Simulation summary

| formula | space group | system | functional | remark | result |
|---|---|---|---|---|---|
| Ag5YBa2S6 | C2/m | under biaxial strain of +1% in the (010) plane, other dimensions fixed | DFT-PBEsol | - | elastic strain energy 1.999 meV per atom; average in-plane normal stress (+ tensile, − compressive) 1.412 GPa |
| ZrTeS4 | P2/m | under +1.8% shear between [100] and [010] | PET-OMat-S+D3(BJ) (machine-learned potential) | - | elastic strain energy 0.216 meV per atom; shear stress τ 0.172 GPa |
| GaInCu2S4 | I-4 | under +5.4% shear between [001] and [110] | r2SCAN+D3(BJ)-ATM | - | elastic strain energy 8.115 meV per atom; shear stress τ 2.445 GPa |
| Li3PTeSe3 | Cm | -0.75% equibiaxial strain in (100) | PET-MAD-S 1.6+D3(BJ) (machine-learned potential) | - | elastic strain energy 0.568 meV per atom; average in-plane normal stress (+ tensile, − compressive) -0.484 GPa |
| SiSn | P6_3mc | -1% equibiaxial strain in (0001) | PET-OMAD-S (machine-learned potential) | - | elastic strain energy 2.056 meV per atom; average in-plane normal stress (+ tensile, − compressive) -1.242 GPa |
| wurtzite CdO | - | +2% uniaxial deformation along [1-100] | vdW-DF | - | elastic strain energy 1.083 meV per atom; uniaxial tensile stress (negative in compression) 1.084 GPa |
| Al3GaBP5 | R3m | under biaxial strain of +2% in the (0001) plane, other dimensions fixed | DFT-r2SCAN | - | elastic strain energy 10.26 meV per atom; average in-plane normal stress (+ tensile, − compressive) 4.202 GPa |
| PtSnTiS6 | R3 | under biaxial strain of +2.4% in the (0001) plane, other dimensions fixed | DFT (LDA) | doubtful: the cells may differ in a second way, such as a distortion that only some of them made, so their differences needn't come from the stated change | elastic strain energy 10.11 meV per atom |
| Ge2N2O | Cmc21 | +1% uniaxial strain along [010] | MACE-MPA-0 (machine-learned potential) | - | elastic strain energy 0.479 meV per atom; uniaxial tensile stress (negative in compression) 1.071 GPa |
| cubic diamond (C) | - | under biaxial strain of +3% in the (110) plane, other dimensions fixed | DFT-PBEsol | - | elastic strain energy 36.94 meV per atom; average in-plane normal stress (+ tensile, − compressive) 33.31 GPa |
| Pb2SrCs2Se4 | C2/m | under biaxial strain of -1.5% in the (001) plane, other dimensions fixed | DFT-PBEsol | - | elastic strain energy 2.683 meV per atom; average in-plane normal stress (+ tensile, − compressive) -0.845 GPa |
| wurtzite CdSe | - | uniaxial strain ∥ [1-100]: +2%, transverse dimensions constant | MACE-MPA-0+D3(BJ) (machine-learned potential) | - | elastic strain energy 2.138 meV per atom; uniaxial tensile stress (negative in compression) 1.173 GPa |
| SnSi7 | P-4m2 | under biaxial strain of +2.4% in the (001) plane, other dimensions fixed | DFT-PBEsol | - | elastic strain energy 14.41 meV per atom; average in-plane normal stress (+ tensile, − compressive) 4.238 GPa |
| spinel MgV2O4 | Fd-3m | +1.6% uniaxial strain along [001] | SevenNet-0 (machine-learned potential) | not the ground state | elastic strain energy 0.018 meV per atom; uniaxial tensile stress (negative in compression) 0.173 GPa |
| InGaAl2P2Sb2 | P2 | +2.4% biaxial strain in the (001) plane | PET-OMat-S (machine-learned potential) | - | elastic strain energy 7.679 meV per atom; average in-plane normal stress (+ tensile, − compressive) 1.877 GPa |
| Ga4Ta4Sc3Hf | I4mm | -3% uniaxial deformation along [100] | DFT-PBEsol | doubtful | elastic strain energy 14.33 meV per atom |
| Al3B3As4Sb2 | P3m1 | -0.75% equibiaxial strain in (0001) | SevenNet-l3i5+D3(BJ) (machine-learned potential) | - | elastic strain energy 0.777 meV per atom; average in-plane normal stress (+ tensile, − compressive) -0.863 GPa |
| Ce2N2Se | P-3m1 | -3% equibiaxial strain in (0001) | PBEsol+SOC | - | elastic strain energy 26.19 meV per atom; average in-plane normal stress (+ tensile, − compressive) -8.182 GPa |
| PbSnBa2O6 | C2/m | +2% uniaxial deformation along [100] | MACE-MPA-0 (machine-learned potential) | - | elastic strain energy 3.006 meV per atom; uniaxial tensile stress (negative in compression) 3.100 GPa |
| CdI2-type HfS2 | - | under biaxial strain of +1.5% in the (0001) plane, other dimensions fixed | DFT (LDA) | - | elastic strain energy 5.311 meV per atom; average in-plane normal stress (+ tensile, − compressive) 2.659 GPa |
| GaAlIn2S4 | Cm | +1% equibiaxial strain in (010) | DFT-PBEsol | - | elastic strain energy 1.131 meV per atom; average in-plane normal stress (+ tensile, − compressive) 0.768 GPa |
| Al4In2P3Sb3 | P3m1 | under biaxial strain of -3% in the (11-20) plane, other dimensions fixed | DFT-PBEsol | - | elastic strain energy 21.44 meV per atom; average in-plane normal stress (+ tensile, − compressive) -4.604 GPa |
| PbSnMg2S2Se2 | Cm | -2% uniaxial deformation along [001] | PET-OMAD-S (machine-learned potential) | - | elastic strain energy 1.589 meV per atom; uniaxial tensile stress (negative in compression) -1.060 GPa |
| Zn3HgS3Te | R3m | -1.6% uniaxial deformation along [1-100] | PET-MAD-S 1.6+D3(BJ) (machine-learned potential) | - | elastic strain energy 1.200 meV per atom; uniaxial tensile stress (negative in compression) -0.992 GPa |
| GeS2 | I-42d | +2.4% uniaxial strain along [110] | DFT-r2SCAN | - | elastic strain energy 0.713 meV per atom; uniaxial tensile stress (negative in compression) 0.494 GPa |
| NbRb3SeTe3 | R3m | +2.4% equibiaxial strain in (0001) | DFT (LDA) | - | elastic strain energy 2.847 meV per atom; average in-plane normal stress (+ tensile, − compressive) 0.553 GPa |
| Ba2BeN2 | I4/mmm | -0.75% uniaxial strain along [100] | DFT-r2SCAN | - | elastic strain energy 0.315 meV per atom; uniaxial tensile stress (negative in compression) -0.658 GPa |
| PbHf3O8 | Immm | -3% equibiaxial strain in (001) | DFT-r2SCAN | - | elastic strain energy 41.51 meV per atom; average in-plane normal stress (+ tensile, − compressive) -18.30 GPa |
| As4Se3 | R-3m | -0.75% uniaxial deformation along [1-100] | r2SCAN+D3(BJ) | - | elastic strain energy 0.341 meV per atom; uniaxial tensile stress (negative in compression) -0.646 GPa |
| PtS | P4_2/m | +0.75% equibiaxial strain in (001) | DFT-PBEsol | - | elastic strain energy 1.453 meV per atom; average in-plane normal stress (+ tensile, − compressive) 1.831 GPa |
| BiAgF4 | I4_1/amd | under biaxial strain of +2.4% in the (001) plane, other dimensions fixed | DFT-r2SCAN | - | elastic strain energy 9.024 meV per atom; average in-plane normal stress (+ tensile, − compressive) 3.756 GPa |
| Pd5Ti3 | P4/mmm | under biaxial strain of +3% in the (001) plane, other dimensions fixed | MACE-MPA-0 (machine-learned potential) | - | elastic strain energy 27.54 meV per atom; average in-plane normal stress (+ tensile, − compressive) 8.740 GPa |